Calculated properties

[PBE0-D3(BJ)/SMD//B3LYP-D4] the aqueous reaction H2O2 + SiH2(OH)2 → H2O + SiH(OH)3, undissociated molecules at 1 mol/L in pure water, no explicit solvent (remark: checked against only a few measurements): Gibbs energy of reaction at 25 °C = -442.6 kJ/mol
[DLPNO-CCSD(T)/CBS//B3LYP-D4 plus ωB97M-V/SMD solvation] the aqueous reaction SiF3(NHCH3) + H2O → CH3(NH2) + SiF3(OH), undissociated molecules at 1 mol/L in pure water, no explicit solvent (remark: checked against only a few measurements): Gibbs energy of reaction at 25 °C = -40.1 kJ/mol
[ωB97M-V/C-PCM//B3LYP-D4] the aqueous reaction H2O2 + In(OH)2(OInF2(H2O))(H2O) → InF2(OOH)(H2O) + In(OH)3(H2O), undissociated molecules at 1 mol/L in pure water, no explicit solvent (remark: checked against only a few measurements): Gibbs energy of reaction at 25 °C = 61.3 kJ/mol
[DLPNO-CCSD(T)/CBS//B3LYP-D4 plus ωB97M-V/SMD solvation] the aqueous reaction HF + H12Si6 (SMILES [SiH2]1[SiH2][SiH2][SiH2][SiH2][SiH2]1) → SiH2F(SiH2SiH2SiH2SiH2SiH3), undissociated molecules at 1 mol/L in pure water, no explicit solvent (remark: checked against only a few measurements; the continuum hydrates HF too weakly): Gibbs energy of reaction at 25 °C = -62.8 kJ/mol
[LC-ωPBE-D3(BJ)/SMD//B3LYP-D4] the aqueous reaction H2O + Zr(OH)3(OZrF2(OH)) → ZrF2(OH)2 + Zr(OH)4, undissociated molecules at 1 mol/L in pure water, no explicit solvent (remark: checked against only a few measurements): Gibbs energy of reaction at 25 °C = 2.8 kJ/mol
[PBE0-D3(BJ)/SMD//B3LYP-D4] reaction H3PO4 + Zr(OH)3(OSiF3) → SiF3(OP(O)(OH)2) + Zr(OH)4 in aqueous solution, undissociated solutes at 1 mol L⁻¹ in pure water, no explicit solvent molecules (remark: checked against only a few measurements): Gibbs energy of reaction at 25 °C = 49.7 kJ/mol
[DLPNO-CCSD(T)/CBS//B3LYP-D4 plus ωB97M-V/SMD solvation] transformation of Sn(OH)3(OSnF2(OH)) into SnF2(OH)2 and Sn(OH)4 by reaction with H2O under aqueous conditions, undissociated solutes at 1 mol L⁻¹ in pure water, no explicit solvent molecules (remark: checked against only a few measurements): Gibbs energy of reaction at 25 °C = -9.2 kJ/mol
[DLPNO-CCSD(T)/CBS//B3LYP-D4 plus ωB97M-V/SMD solvation] reaction H2O + Zn(OH)(SH)(H2O)2 → H2S + Zn(OH)2(H2O)2 in aqueous solution, undissociated solutes at 1 mol L⁻¹ in pure water, no explicit solvent molecules (remark: checked against only a few measurements): Gibbs energy of reaction at 25 °C = 47.3 kJ/mol
[ωB97M-V/C-PCM//B3LYP-D4] reaction NH2OH + SiH2(GeH3)2 → SiH(GeH3)2(ONH2) + H2 in aqueous solution, undissociated solutes at 1 mol L⁻¹ in pure water, no explicit solvent molecules (remark: checked against only a few measurements): Gibbs energy of reaction at 25 °C = -41.8 kJ/mol
[DLPNO-CCSD(T)/CBS//B3LYP-D4 plus ωB97M-V/SMD solvation] transformation of Si(OH)3(OSc(OH)2(H2O)) into Si(OH)4 and Sc(OH)3(H2O) by reaction with H2O under aqueous conditions, undissociated solutes at 1 mol L⁻¹ in pure water, no explicit solvent molecules (remark: checked against only a few measurements): Gibbs energy of reaction at 25 °C = 21.9 kJ/mol
[DLPNO-CCSD(T)/CBS//B3LYP-D4 plus ωB97M-V/SMD solvation] reaction CH3C(O)OOH + GeF2(OH)(GeH3) → CH3COOH + GeF2(OH)(OGeH3) in aqueous solution, undissociated solutes at 1 mol L⁻¹ in pure water, no explicit solvent molecules (remark: checked against only a few measurements): Gibbs energy of reaction at 25 °C = -350.1 kJ/mol
[r2SCAN-D4/SMD//B3LYP-D4] the aqueous reaction HCl + Sn(OH)(CH3)2(OSn(OH)2(CH3)) → SnCl(OH)(CH3)2 + Sn(OH)3(CH3), undissociated molecules at 1 mol/L in pure water, no explicit solvent (remark: checked against only a few measurements): Gibbs energy of reaction at 25 °C = -76.8 kJ/mol